Computed values

At the rSCAN level, the (0 0 1) rock-salt NaH surface (7.2-Å-thick slab) shows an electron affinity (EA) of 0.84 eV.
According to HSE06, the (11-20) Al3P2As surface [P3m1] (3.9-Å-thick slab) has an electron affinity (EA) of 3.49 eV.